Computed values

When hexagonal YNi$_4$B [P6/mmm, hexagonal] (at the r2SCAN equilibrium geometry) is calculated with LAK, the average Fermi velocity is 4.30 ×10⁵ m/s.